PBEsol ΔSCF on r²SCAN+rVV10 geometries predicts that a surface O atom (bonded to Mo of the adsorbate; accepting an H bond from O; 0.9 Å above the adsorbate-free surface's top heavy atom) beside the adsorbed product of the step O-MoCl4* + H2O → O-MoCl3(OH)* + HCl (earlier: MoCl5 binds at O-H and loses Cl as HCl) on HfO$_2$($\bar{1}$11) (monoclinic, hydroxylated, 2.3 terminal OH nm⁻² + 2.3 bridging OH nm⁻²) (surface coverage 0.76 nm⁻²) (remark: its lab check passed, but had no case like this; the product may have lower forms) has a binding energy E$_b$ of the oxygen 1s level with respect to the vacuum level of the surface without adsorbates (calibrated to one measured line) of 536.48 eV and an O 1s relative binding energy (substrate line set to zero) of 1.13 eV.